First-principles data

MnCo3B2 (Fmm2), (110) surface, 7.2 Å film
functional: r²SCAN
magnetic moment: 1.2 μ_B/atom

(101) AuCuIn4 surface (P4/mmm, no. 123), slab thickness = 3.7 Å
functional: r²SCAN+D4
average DOS within approximately ±0.2 eV of the Fermi level: 0.444 states/eV per atom

2H-WSe2, cerium at the tungsten position (Ce_W), sublattice concentration 1/8
functional: DFT-LDA
remark: doubtful: it includes the strain energy of another functional's geometry
substitution energy E_sub: 0.8 eV

MgHg2Zn5S8 (P3m1), Al substituting for Zn (site 4 of 5), 1 in 15
functional: GGA-PBEsol
substitution energy E_sub: 0.3 eV

CdZn6O7 (Imm2), neutral O vacancy (site 2 of 4), 28-atom cell
functional: HSE
mean radial displacement of the defect's first coordination shell (positive outward): -0.135 Å
maximum host-atom displacement: 0.202 Å

ordered Zn0.4Cd0.2Hg0.4Se0.4Te0.6 (Cm, no. 8)
functional: r²SCAN
hole eff. mass (directional harmonic avg.): 0.128 m_0
energy of mixing ΔE_mix (reference states: Cd3Hg2Se2Te3 and Zn3Hg2Se2Te3, both in space group Cm): 2.335 meV/atom

Ag2SnSbTe4 (P2/m), neutral Sn vacancy, 32-atom cell, from the pure elements
functional: HSE
remark: doubtful: it includes the strain energy of another functional's geometry
formation energy E_f: 1.4 eV

ordered Cs0.25Rb0.75F2 (Immm, no. 71)
functional: r²SCAN+SOC
remark: doubtful: the average over energy may be far from the value at the Fermi level itself, and can even change the other way
average DOS within approximately ±0.4 eV of the Fermi level: 0.783 states/eV per atom

(010) RbCaBrI2 surface (P2_1/m, no. 11), slab thickness = 4.6 Å
functional: GAM
electron affinity (EA): 2.5 eV

Cd4S3Se (Pmn21)
functional: HSE
calculated max. energy gap near E_F: 2.028 eV
calculated energy of the lowest unoccupied state relative to the highest occupied state: 2.028 eV

alpha-MoTe2, hafnium at the molybdenum position (Hf_Mo), sublattice concentration 1/8
functional: HSE
remark: doubtful
calculated energy of the lowest unoccupied state relative to the highest occupied state: 0.117 eV

(10-10) TiRhGe surface (P6_3/mmc, no. 194), slab thickness = 11.2 Å
functional: GGA-PBEsol
vacuum work function: 5.0 eV